DFT results

[PBEsol ΔSCF on r²SCAN+rVV10 geometries] Ir(111), with a quarter layer of O in fcc hollows (2×2), Si atom (bonded to 3 H and N; one of 3 alike) of intact adsorbed trisilylamine, coverage 0.98 per nm² (remark: its lab check passed, but had no case like this; at best metastable, as a reacted form is lower): core-level Si 2p3/2 binding energy (from the Fermi level, calibrated to one measured line) = 100.49 eV
[harmonic transition-state theory on r²SCAN+rVV10//rev-vdW-DF2] elementary step CCHCHCHO* + * → CCHCCHO* + H* on Mo(321) (remark: the same calculation in rev-vdW-DF2 missed its lab check on barriers): log10 of the forward rate constant in s⁻¹ (200 °C) = 7.8, log10 of the forward rate constant in s⁻¹ (300 °C) = 8.8, log10 of the forward rate constant in s⁻¹ (400 °C) = 9.5, log10 of the backward rate constant in s⁻¹ (300 °C, per site at unit coverages) = 3.8
[DD-PBE0 on HSE06 geometries] InGaZnO4 (P2/m), F_i-F_i pair, Ga and Zn ordered in rows, charge -1, spin 1/2, about Cs symmetry, nucleus: In with 6 O at 2.14 to 2.24 Å, 3.12 Å from the atom with the most spin (remark: this charge is never the stable one; the isotropic part lacks core polarization): isotropic ¹¹⁵In hyperfine coupling a = -16.8 MHz, axial ¹¹⁵In hyperfine coupling b (A∥ = a + 2b) = -0.61 MHz
[scalar-relativistic r²SCAN] isolated Ar⁰–Rb⁰ atom pair, lowest-lying state found, central collision (b = 0), energy in the centre-of-mass frame (remark: not checked against measurements): distance of closest approach (at 1000 eV) = 0.540 Å, distance of closest approach (at 3000 eV) = 0.3662 Å
[RPBE] Cu segregated to the coincidence interface between Ru(0001) and Ta-terminated TaN(0001) in the WC structure, Γ = 1/1.01 atoms/nm², 16:13 interface supercell, twisted by 13.9°, TaN lattice strained 2.2% and 2.2% (remark: not checked against measurements; an idealized interface, with no sites tried inside the TaN): segregation energy from a substitutional site in bulk Ru (negative if bound) (most stable site) = -0.65 eV
[PBEsol on r²SCAN+rVV10 geometries] wurtzite-phase Zn0.67Mg0.33O (0001) layer between two grounded Ti-terminated TiN (111) contacts, monodomain film with 8 cation planes, chemically ordered with the minority cation in zigzag chains, lattice mismatch taken up by straining the rocksalt TiN (remark: the same calculation in HSE06 missed its lab check; the electrode is strained by up to 6.1%; an interface reacted; carriers spilled into the film in r2SCAN+rVV10, so barriers and fields reflect a pinned band edge, not the interface): electron barrier (interface that the polarization points away from) = -1.20 eV, electron barrier (interface that the polarization points toward) = 0.04 eV, hole barrier (interface that the polarization points away from) = 2.79 eV, hole barrier (interface that the polarization points toward) = 1.55 eV
[HSE06 on r²SCAN+rVV10 geometries] polar orthorhombic (Pca21) ZrO2 with Mg on 3.12% of the cation sites and compensating vacancies on 1.56% of the O sites, cell relaxed to zero stress, single Zr31MgO63 SQS, all units switched together via the tetragonal structure (remark: not checked against measurements): switching barrier = 30.5 meV per formula unit
[r²SCAN+rVV10] polar orthorhombic (Pca21) HfO2 with Ba on 3.12% of the cation sites and compensating vacancies on 1.56% of the O sites, (111) film at 0% biaxial strain, one quasi-random Hf31BaO63 cell, uniform polarization reversal with the polar and spacer layers swapping roles (remark: not checked against measurements): energy of the reversed state relative to the start, with the dopants left in place = 31.5 meV per formula unit, spontaneous polarization (half the charge switched along c) = 49.7 μC/cm², spontaneous polarization (normal to the film) = 28.9 μC/cm²
[GGA-PBEsol] vacant Si site on the Sc/Si-terminated (001) facet of ScSi (structure type CrB), unreconstructed (remark: the same calculation in r2SCAN missed its lab check on pure metals' adatoms): migration barrier (along [100]) = 1.52 eV, activation energy of diffusion, formation plus migration (along [100], stoichiometric crystal at 300 °C) = 2.30 eV, migration barrier (across [100]) = 2.09 eV, activation energy of diffusion, formation plus migration (across [100], stoichiometric crystal at 300 °C) = 2.88 eV
[r²SCAN on r²SCAN+rVV10 geometries] hydroxylated α-cristobalite SiO2(101) (single silanols, 4.9 OH/nm²), N atom (in C3H10NOSi; bonded to 2 C and Si; accepting an H bond from O) of the adsorbed product of the step O-SiMe2(NMe2)* + H2O → O-SiMe(NMe2)(OH)* + CH4 (earlier: SiMe2(NMe2)2 binds at O-H and loses NMe2 as HNMe2), areal coverage of 0.61 per square nanometer (remark: the product may have lower forms): Bader charge of N (ground state) = -1.53 e, Bader charge of N (with the core hole, counting its charge) = -1.32 e, adsorbate's gain of Bader electrons with the core hole (which overstates the charge transfer) = 0.11
[PBE0-D3(BJ)/SMD//B3LYP-D4] aqueous oxidation of the Si-Sb bond of SiH2(OH)-SbH2 (a cluster model of antimony-doped silicon) by H2O2, 3 extra explicit H2O, [etchant] = 1 M, multistep oxidation pathway (remark: this method missed its lab check; in ωB97M-V/SMD it lies below a neighboring minimum, so is no barrier from that side): Gibbs energy of the first transition state relative to the separated reactants (Si-O forms and H transfer, 25 °C) = 70.1 kJ/mol
[LDA] wurtzite AlN with Mg on 25% of the cation sites and Ta on 12.5% of the cation sites, (0001) film at +3% biaxial strain, one quasi-random Al30Mg12Ta6N48 cell, single domain (remark: not checked against measurements): elastic constant C11 = 277 GPa, elastic constant C12 = 120 GPa, elastic constant C13 = 127 GPa, elastic constant C33 = 90 GPa, elastic constant C44 = 111 GPa
[harmonic transition-state theory on rev-vdW-DF2] Al(C2H5)I2* → AlI2* + C2H5* step on the Al-terminated (110) facet of γ-TiAl (remark: this method missed its lab check on barriers; the saddle has no imaginary mode on a rigid slab): log10 of the forward rate constant in s⁻¹ (200 °C) = 9.5, log10 of the forward rate constant in s⁻¹ (300 °C) = 10.0, log10 of the forward rate constant in s⁻¹ (400 °C) = 10.3, log10 of the backward rate constant in s⁻¹ (300 °C, per site at unit coverages) = 11.0, log10 of the reaction probability per collision from the gas (300 °C) = 0.0
[transition-state theory on optB88-vdW//r²SCAN+rVV10] bare Cu(111), H2O adsorbed on a full inhibitor layer of 3-hexyne (bound by hexyne → C6H9* + ½ H2; 2.7 per nm²), 1.48 nm² cell (remark: r2SCAN+rVV10 missed its lab check on layers' densities and losses): Arrhenius activation energy of molecular desorption (250 °C) = 0.26 eV, log10 of the rate constant of molecular desorption in s⁻¹ (150 °C) = 11.4, log10 of the rate constant of molecular desorption in s⁻¹ (250 °C) = 12.0, log10 of the rate constant of molecular desorption in s⁻¹ (350 °C) = 12.4, log10 of the rate constant of molecular desorption in s⁻¹ (450 °C) = 12.7
[RPBE//rev-vdW-DF2] an adlayer of atomic Br on Al-terminated Al3Ta(110), 1.4 nm² cell (remark: not checked against measurements; the surface itself rearranges; at best metastable in rev-vdW-DF2; may be far too high, as forms that rebuild the surface were set aside): mean formation energy per adsorbate (9.3 per nm², against Br2(g)) = -1.27 eV
[HSE06 on r²SCAN geometries] Si (Fd-3m), hydrostatic tensile loading (remark: on a coarse k-mesh that may miss the band edges): band gap (at r2SCAN's highest stress) = 0.00 eV
[LC-ωPBE-D3(BJ)/SMD//B3LYP-D4] the aqueous oxidation of the Si-C bond of Si(OSiH3)3-CH3 (a cluster model of a low-k organosilicate) by H2SO5, 3 further explicit waters, etchant at 1 mol/L, its parts already together, multistep oxidation (remark: this method missed its lab check): Gibbs energy of the reactant complex relative to the separated reactants (25 °C) = 28.6 kJ/mol, Gibbs energy of the first transition state relative to the separated reactants (Si-O forms and 2 H transfers, 25 °C) = 112.1 kJ/mol, Gibbs energy of the intermediate relative to the separated reactants (adduct, 25 °C) = 109.7 kJ/mol, Gibbs energy of the second transition state relative to the separated reactants (C-O forms, Si-C breaks, O-O breaks and H transfer, 25 °C) = 191.6 kJ/mol, Gibbs energy of the product complex relative to the separated reactants (25 °C) = -320.4 kJ/mol
[DD-r²SCAN] 4H-SiC (P6_3mc), O_C-H_i pair, most stable configuration of each charge state (remark: not checked against measurements): lowest principal value of the elastic dipole (positive if it expands the crystal) (charge -1, Fermi level at the valence band top) = -7.3 eV, middle principal value of the elastic dipole (positive if it expands the crystal) (charge -1, Fermi level at the valence band top) = 5.2 eV, highest principal value of the elastic dipole (positive if it expands the crystal) (charge -1, Fermi level at the valence band top) = 24.3 eV
[PBE0-D3(BJ)//ωB97X-D3(BJ)] the gas-phase dissociative ionization e⁻ + AlHI2 → AlI2 + H⁺ + 2 e⁻ (remark: not checked against measurements): thermochemical threshold energy at 0 K = 16.81 eV
[transition-state theory on optB88-vdW//r²SCAN+rVV10] a-TiO2 (4.1 OH/nm²), H2O adsorbed on a full inhibitor layer of acetic acid (bound by AcOH + OH* → C2H3O2* + H2O; 4.1 per nm²), 1.46 nm² supercell, gas pressure 10 Pa (remark: r2SCAN+rVV10 missed its lab check on layers' densities and losses; includes a rearrangement of the surface; one patch of a glass that a learned potential made): log10 of the equilibrium fractional coverage by the intact molecule, ignoring reactions (250 °C) = -6.6
[ωB97M-V//r²SCAN+rVV10] bulk solid phase of In2O3 (Ia-3), etch reaction 1/2 In2O3(s) + 3 HCl(g) + 2 NMe3(g) → InCl3(NMe3)2(g) + 1.5 H2O(g) (remark: only r2SCAN+rVV10 has a lab check's verdict): overall reaction energy per atom removed = -2.87 eV
[transition-state theory on optB88-vdW//r²SCAN+rVV10] a-HfO2 (6.7 OH/nm²), reaction [C5H13O2Si]* + Hf(NEtMe)4 → NEtMe* + [C5H13O2Si]Hf(NEtMe)3* (Hf(NEtMe)4 = tetrakis(ethylmethylamido)hafnium) at a full inhibitor layer of trimethoxy(propyl)silane (bound by Si(nPr)(OMe)3 + H* → SiC5H13O2* + CH4O; 2.5 per nm²), 1.19 nm² supercell, gas pressure 10 Pa (remark: not checked against measurements; from a constrained structure, not a true saddle; one patch of a glass that a learned potential made; with estimated vibrations): Arrhenius activation energy of the reaction from the adsorbed state (250 °C) = 2.62 eV, log10 of the rate constant of the reaction from the adsorbed state in s⁻¹ (250 °C) = -15.8, log10 of the reaction probability per collision (250 °C) = -27.2
[LAK] Li2PdIn (F-43m) (remark: not checked against measurements): ballistic conductance per area (across the (001) plane) = 0.859 ×10¹⁵ S/m², ballistic conductance per area (across the (110) plane) = 0.819 ×10¹⁵ S/m², ballistic conductance per area (across the (111) plane) = 0.843 ×10¹⁵ S/m², ballistic conductance per area (mean over all planes) = 0.839 ×10¹⁵ S/m²
[ωB97M-V with measured sublimation enthalpies] reaction Rh(EtCp)(cod)(g) + 0.9911 chd(g) → Rh(s) + 2.743 cyclo[C(CHCH3)CHCHCHCH](g) + 1.746 CH4(g), chd: 1,3-cyclohexadiene, cod: 1,5-cyclooctadiene (remark: this method missed its lab check): reaction enthalpy at 298 K = 0.86 eV
[HSE06 on r²SCAN geometries] amorphous In-Zn oxide (In:Zn = 1:3), O atom (bonded to 1 In and 3 Zn; 3.47 Å from the defect) at an O vacancy (charge 0; the missing O was bonded to 2 In and 2 Zn; nearest metals Zn at 1.6 Å, In at 2.0 Å, Zn at 2.2 Å, In at 2.6 Å and Zn at 2.7 Å) (remark: such values missed their lab check; a learned potential made the glass; it may ionize in a larger cell): quadrupole coupling C_Q of ¹⁷O = -1.79 MHz
[r²SCAN+rVV10] otherwise bare amorphous Al2O3 slab carrying 2.7 adsorbed HCl per nm², removal of one surface atom as H2O(g), periodic surface cell, 1.11 nm² in area (remark: not checked against measurements; a rebuilt layer, which a real surface needn't reach; an upper bound; one patch of a glass that a learned potential made): removal energy (at the easiest site found, with any ligands taken from the surface) = 2.62 eV
[one-shot HSE06 on r²SCAN+rVV10 orbitals and geometries] freestanding Hf0.5Zr0.5O2 membrane with (110) faces and 2 cation layers, derived from the tetragonal P42/nmc polymorph, hkl for a 3.6 × 3.6 × 5.2 Å cell, Hf/Zr planes alternating, 2 × (O → 2 F) per face per 26 Å² (remark: not checked against measurements; the film left that phase as it relaxed, and what it became depends on the search): excess energy per surface area (mean of both faces, relative to the crystal and free HF and H2O at 0 K) = -1.515 J/m², energy relative to the bulk monoclinic (P21/c) phase and free HF and H2O at 0 K = -1114.1 meV per cation
[HSE06] oxygen vacancy (V_O) close to the interface between amorphous Al2O3 and amorphous InGa3Zn2O8, mixed Ga/Zn coordination (2 Ga, 2 Zn), 5.0 Å inside a-InGa3Zn2O8 from interface 1 (remark: one site in one model; this method missed its lab check): isotropic Ga-69 hyperfine coupling of the atom with the most spin (charge state +1) = 2893.0 MHz
[vdW-DF2] SiH4 adsorbed on bare TaC(100), coverage 0.78 per nm², intact: shortest bond from adsorbate H to surface Ta = 1.98 Å
[r²SCAN+SOC + Boltzmann transport with a constant mean free path] C14 Laves phase Na2Ba (P6_3/mmc), geometry optimized at the r²SCAN level (remark: the same calculation in r2SCAN missed its lab check; a lower, magnetic state may exist): apparent carrier density from the size of the mean Hall coefficient at 295 K = 0.549 ×10²² cm⁻³, Hall mobility at 295 K per nm of mean free path = 2.95 cm²/(V s)
[GGA-PBEsol] P substituting for Sc at the Σ5 (210)[001] symmetric tilt grain boundary in L12 Al3Sc, one solute atom per 1.12 nm² (remark: not checked against measurements; the solute relaxes over 1 Å off that site): segregation energy from a substitutional site in bulk Al3Sc (negative if bound) (most stable site) = -1.34 eV
[r²SCAN on r²SCAN+rVV10 geometries] gaseous tungsten hexachloride (WCl6), Cl atom (bonded to W; one of 6 alike), isolated molecule: Bader charge of Cl (ground state) = -0.42 e, Bader charge of Cl (with the core hole, counting its charge) = 0.11 e